We ran r2SCAN+U on monoclinic MgV4O8 [Pm] and found that its spontaneous magnetization is 0.51 T. We ran r2SCAN meta-GGA on hexagonal Ti3Ni2IrGa3 [P-62m] and found that its spontaneous magnetization is 0.14 T and its spin polarization of the density of states at the Fermi level is 39 %. When rhombohedral SnTa3(PO4)6 [R3] is calculated with r2SCAN meta-GGA, the spontaneous magnetization is 0.024 T. When triclinic Ac2FeNpO8 [P-1] is calculated with r2SCAN+U, the spontaneous magnetization is 0.19 T. We ran r2SCAN meta-GGA on hexagonal ZrNi3Si2 [P6/mmm] and found that its spontaneous magnetization is 0.25 T and its spin polarization of the density of states at the Fermi level is 5 %. We ran r2SCAN meta-GGA on LaCoNiP2 [I-4m2] and found that its spontaneous magnetization is 0.25 T and its spin polarization of the density of states at the Fermi level is 6 %. We ran r2SCAN meta-GGA on cubic Ba4SrPa3O12 [Im-3m] and found that its spontaneous magnetization is 0.011 T and its spin polarization of the density of states at the Fermi level is 33 %. Experiment gives Fe3Si (Fm-3m) a saturation magnetisation of 1.24 T. When cubic triiron silicide [Pm-3m] is calculated with r2SCAN meta-GGA, the spontaneous magnetization is 1.90 T and the spin polarization of the density of states at the Fermi level is -5 %. When Ba6Mg2In [Fmmm] is calculated with r2SCAN meta-GGA, the spontaneous magnetization is 0.005 T and the spin polarization of the density of states at the Fermi level is 1 %. When monoclinic Tl2UPu2S6 [C2/m] is calculated with r2SCAN+rVV10, the spontaneous magnetization is 0.44 T. We ran r2SCAN meta-GGA on Sc8PdZn2 [C2/m] and found that its spontaneous magnetization is 0.064 T and its spin polarization of the density of states at the Fermi level is -3 %. We ran r2SCAN+U on orthorhombic Li2Mn3SnO8 [Cmc21] and found that its spontaneous magnetization is 0.24 T. We ran r2SCAN meta-GGA on rhombohedral Ag6(AsF6)F6 [R-3] and found that its spontaneous magnetization is 0.040 T and its spin polarization of the density of states at the Fermi level is -92 %. When triclinic RbAmI6 [P-1] is calculated with r2SCAN+rVV10, the spontaneous magnetization is 0.21 T. When orthorhombic Y6CoNi [Pmc21] is calculated with r2SCAN meta-GGA, the spontaneous magnetization is 0.060 T and the spin polarization of the density of states at the Fermi level is 36 %. When tetragonal CuFeAlO4 [P4122] is calculated with r2SCAN+U, the spontaneous magnetization is 0.67 T and the spin polarization of the density of states at the Fermi level is 100 %.